First-principles data

When Li substituting for Sr (Li_Sr) in strontium neodymium tantalum oxide (Sr2NdTaO6) (space group P21/c, no. 14) (at the defect's most favorable μ limit) is calculated with r2SCAN with HSE06 band edges, the E_f(q = +1, E_F = E_VBM) is 1.56 eV, the E_f(q = 0, E_F = E_VBM) is 2.09 eV and the E_f(q = -1, E_F = E_VBM) is 3.15 eV.